Simulation summary

At the PET-OMAD-S+D3(BJ) (machine-learned potential) level, W3S2Se2Te2 [P3m1] (P3m1 order with 8% unlike pairs) shows an energy measured from that of the P3m1 ordering with an unlike-pair fraction of 0% of -6.792 meV atom⁻¹.